With PBE, we obtain for InSc$_{2}$BN$_{4}$ (Cmmm, orthorhombic) an average volume per atom of 10.9 Å³/atom.
Calculations on MgNaP (P6$_{3}$mc, hexagonal) ((0001) in-plane biaxial strain of +0.75%) with LDA yield a lattice constant a of 4.276 Å, a lattice parameter c of 9.005 Å, a ρ of 1.823 g/cm^3, an average nearest-neighbour interatomic distance of 2.619 Å, a shortest Mg–neighbor distance in the first coordination shell of 2.497 Å and a maximum distance from Mg to its first-shell neighbors of 2.497 Å.
With PBEsol, we obtain for Al$_{2}$MnReGe$_{2}$ (P-4m2, tetragonal) a ρ of 7.808 g/cm^3, an average nearest-neighbour interatomic distance of 2.532 Å, a lattice constant a of 4.017 Å, a lattice parameter c of 5.804 Å and an average Ge-site bond length (10 nearest neighbors) of 2.745 Å.
With HSE06@PBE, we obtain for SrPbHf2O6 (P4/mmm) a calculated band gap of 4.56 eV.
With revPBE, we obtain for Ta (Im-3m) a near-Fermi-level density of states (DOS, window half-width ≈ 0.2 eV) of 1.350 states/eV per atom and an average Fermi velocity of 5.830 10⁵ m/s.
Calculations on a two-dimensional (2D) nanosheet of NbTa$_{3}$S$_{8}$ (in-plane ε$_{xx}$ = ε$_{yy}$ = +1%) with r²SCAN yield a calculated band gap of 0.00 eV.
Calculations on In2GaP2As (P3m1) with r²SCAN yield a ρ of 4.879 g/cm^3, an average nearest-neighbour interatomic distance of 2.472 Å, a lattice constant a of 4.120 Å, a lattice parameter c of 10.10 Å and an average As-site bond length (4 nearest neighbors) of 2.538 Å.
With PET-OMat-S (machine-learned potential), we obtain for Zn$_{3}$AuNi$_{3}$Pt (P-4m2, tetragonal) an elastic modulus C$_{44}$ of 66.44 GPa.